Computed values

Calculations on melt-quenched amorphous SnO2–In2O3–GeO2–Ga2O3 (52.4 mol% SnO2, 15.2 mol% In2O3, 25.6 mol% GeO2, 6.7 mol% Ga2O3) with r²SCAN+rVV10 (remark: a learned potential made the glass) yield a density of 6.145 g/cm³, a Young's modulus of 118.186 GPa, a mean coordination of the cations of 5.471, a mean bond length of 2.034 Å and a formation energy of -1.775 eV/atom.